DFT results

1. TiVS4 (P-3m1), Al substituting for V, under -2.4% of biaxial strain in the (0001) plane, 1 in 4: PBE+D3(BJ) a-axis lattice constant 3.181 Å, c 11.30 Å, mean dopant–neighbour distance over the 6 closest atoms 2.346 Å, relative change in mean atomic volume 0.512 %